ordered CaNbSn0.5Ge0.5 [Cmcm]; SCAN (remark: doubtful: it includes the strain energy of another functional's geometry); energy of formation: -0.42 eV per atom
V5Al [C2/m], tantalum substitutional on vanadium (site 2 of 3), substituted fraction x = 1/20; r2SCAN; substitution energy: 0.27 eV
Sc4RhAg3 [P4/mmm]; r2SCAN+rVV10; density of states within about 0.4 eV of the Fermi level: 0.749 states/eV per atom
PbBi2S4 [R-3m], neutral Pb-on-Bi antisite, 28-atom cell, from the pure elements; PET-OMat-S (machine-learned potential) (remark: doubtful: it includes the strain energy of another functional's geometry); defect formation energy: 0.13 eV